rev-vdW-DF2 gives VSn3Se8 in P-3m1 (-1.5% biaxial strain in the (0001) plane) a strain along the (0001) plane normal of 1.647 %.
r2SCAN+D3(BJ) predicts that NbS2Se4Sn2 in P3m1 (+1.2% equibiaxial strain in (0001)) has a strain along the (0001) plane normal of -1.333 %.
r²SCAN predicts that BiO6Ru2 in P-31m (+3% equibiaxial strain in (0001)) has a strain along the (0001) plane normal of -4.582 %.
r²SCAN gives Pb2STe in R3m (+0.5% equibiaxial strain in (0001)) a strain along the (0001) plane normal of -0.528 %.
r2SCAN+D3(BJ) predicts that S3Sb4 in R-3m (-1.5% equibiaxial strain in (0001)) has a strain along the (0001) plane normal of 2.692 %.
r²SCAN predicts that AlO3Ti in R-3 (+1% equibiaxial strain in (0001)) has a strain along the (0001) plane normal of -0.741 %.
r²SCAN predicts that LaP2Pt2Sr in P-3m1 (-1% equibiaxial strain in (0001)) has a strain along the (0001) plane normal of 0.759 %.
HSE06+D3 gives rhombohedral S in R-3 (+2.25% biaxial strain in the (0001) plane) a strain along the (0001) plane normal of -1.312 %.
r²SCAN gives AlGa3O6 in R3 (+2% biaxial strain in the (0001) plane) a strain along the (0001) plane normal of -1.321 %.
r²SCAN gives Ga2SeY2 in R-3m (+1.5% equibiaxial strain in (0001)) a strain along the (0001) plane normal of -1.094 %.
r²SCAN gives BiNaO6Ti2 in R3 (-1.2% equibiaxial strain in (0001)) a strain along the (0001) plane normal of 0.794 %.
r²SCAN gives ZrTiVN3 in P3m1 (+1.6% biaxial strain in the (0001) plane) a strain along the (0001) plane normal of -1.338 %.
r2SCAN+rVV10 gives Se6TaTiZr in P3m1 (+3% equibiaxial strain in (0001)) a strain along the (0001) plane normal of -1.510 %.
HSE06 gives AlIn3N6Sc2 in P3m1 (+2.4% equibiaxial strain in (0001)) a strain along the (0001) plane normal of -1.081 %.
r²SCAN predicts that Ba3FeMn2O9 in P3m1 (-0.75% equibiaxial strain in (0001)) has a strain along the (0001) plane normal of 0.220 %.
r²SCAN predicts that AuPt2Sr6 in P-31m (+2.4% equibiaxial strain in (0001)) has a strain along the (0001) plane normal of -2.203 %.
r²SCAN predicts that Cr2Ta5 in R-3m (-0.75% equibiaxial strain in (0001)) has a strain along the (0001) plane normal of 0.723 %.
r2SCAN+D3(BJ) predicts that Hf4Se7Te in P3m1 (-3% equibiaxial strain in (0001)) has a strain along the (0001) plane normal of 1.304 %.
r2SCAN+rVV10 predicts that Sc2SeTe2 in R3m (+1.2% biaxial strain in the (0001) plane) has a strain along the (0001) plane normal of -0.715 %.
r2SCAN+rVV10 gives MoS8TiW2 in P3m1 (+1.6% equibiaxial strain in (0001)) a strain along the (0001) plane normal of -0.575 %.
r²SCAN predicts that Hg2Sb2Zn in P3m1 (+0.5% equibiaxial strain in (0001)) has a strain along the (0001) plane normal of -0.429 %.
HSE06+D3 predicts that As2S2Se in R-3m (+1.5% biaxial strain in the (0001) plane) has a strain along the (0001) plane normal of -1.241 %.
r²SCAN gives Si7Sn9 in P3m1 (-1.5% equibiaxial strain in (0001)) a strain along the (0001) plane normal of 0.701 %.
HSE06 predicts that Ba3O9SrTa2 in P6_3/m (+1.6% equibiaxial strain in (0001)) has a strain along the (0001) plane normal of -1.803 %.